First-principles data

r2SCAN+rVV10 predicts that C2H11N9O8 (Cc) has a hole band mass in a direction inclined at 13° to [100] of 9.0 m_0, an effective hole mass along a direction tilted 13° from the normal to the a–b plane of 31 m_0 and a b-axis hole mass mh,b of 35 m_0.
r2SCAN meta-GGA predicts that Ni6ScGe6 (P6/mmm) has a ΔHf of -0.36 eV/atom.
r2SCAN meta-GGA gives MgLaPH2 (P4mm) a V/N of 17.4 Å^3/atom.
r2SCAN meta-GGA gives gadolinium-155 Mössbauer spectra of alpha-Gd2S3 a mean isomer shift δ with respect to a source in SmPd3 of 0.57 mm/s.
r2SCAN meta-GGA gives GaCuPdMg3Y3 (P-6) an elastic constant C11 of 91.1 GPa, an elastic constant C12 of 43.5 GPa, an elastic constant C13 of 62.1 GPa, an elastic constant C33 of 85.4 GPa and an elastic constant C44 of 44.4 GPa.
r2SCAN+rVV10 gives LuPoBr (Pmmn) a mdh* of 0.74 m_0, a Nv at 300 K of 1.6e+19 per cm³ and a splitting of the top two valence bands of 0.90 eV.
r2SCAN meta-GGA gives Cr2Na2SbS6 (C2/m) a net magnetic moment μ of 0.45 μB per atom.
r2SCAN meta-GGA gives Ba3BN3 (P4/mmm) a splitting of the top two valence bands of 0.00 eV.
r2SCAN meta-GGA gives Y3Mg3Cu2Au (P-62m) a number of electrons in occupied 4d states per Y atom of 2.3, a DOS-weighted average of E − EF over occupied Y 4d states of -1.64 eV, a number of electrons in occupied 3d states per Cu atom of 9.7, a DOS-weighted average of E − EF over occupied Cu 3d states of -3.12 eV, a number of electrons in occupied 5d states per Au atom of 9.7 and a DOS-weighted average of E − EF over occupied Au 5d states of -5.27 eV.
r2SCAN meta-GGA predicts that AlTi5 (P-62m) has a spectral width of the hyperbolic regime of 0.00 eV and an absorptive part ε2 of the interband dielectric function averaged from 800 to 2500 nm of 46.
r2SCAN meta-GGA predicts that PtRhMg4 (C2/m) has a reflectance at 450 nm of 51 %, a reflectance at 550 nm of 53 %, a reflectance at 633 nm of 61 % and a reflectance at 650 nm of 63 %.
r2SCAN meta-GGA predicts that Ti4NiSi4 (Pnma) has a first-neighbor distance r(Ni–Si) of 2.28 Å, a minimum Si–Si interatomic distance of 2.40 Å, a first-neighbor distance r(Ti–Si) of 2.50 Å and a minimum Ti–Ti interatomic distance of 2.50 Å.
r2SCAN meta-GGA predicts that Rh5Y2B2Sb (P4/mbm) has a number of electrons in occupied 4d states per Y atom of 2.0, a DOS-weighted average of E − EF over occupied Y 4d states of -3.53 eV, a number of electrons in occupied 4d states per Rh atom of 8.3, a DOS-weighted average of E − EF over occupied Rh 4d states of -3.25 eV, a number of electrons in occupied 2p states per B atom of 2.4 and a DOS-weighted average of E − EF over occupied B 2p states of -4.31 eV.
r2SCAN meta-GGA gives Au2Pd3Ba8 (Cmmm) a mean atoms-in-molecules (AIM) charge on Ba of 1.03 e, a mean atoms-in-molecules (AIM) charge on Pd of -1.60 e and a mean atoms-in-molecules (AIM) charge on Au of -1.74 e.
r2SCAN meta-GGA gives CuAuAl2S4 (I-42m) a hydrostatic pressure coefficient of the energy gap of 52.5 meV/GPa, a calculated ∂Eg/∂(ln V) of -4.51 eV, a calculated volume deformation potential of the minimum direct band gap of -4.51 eV and a bulk modulus −V(∂P/∂V) of 86.0 GPa.
r2SCAN meta-GGA predicts that CuSrSi (P63/mmc) has a Drude plasma frequency of 4.88 eV, an rms Fermi velocity ⟨v_F²⟩^(1/2) of 5.67 ×10⁵ m/s, a bulk resistivity × electron mean free path of 15.0 ×10⁻¹⁶ Ω m², a min. plasma freq. of 1.02 eV, a plasma frequency along the direction where it is highest of 5.93 eV and a ρ × λ (best axis) of 10.4 ×10⁻¹⁶ Ω m².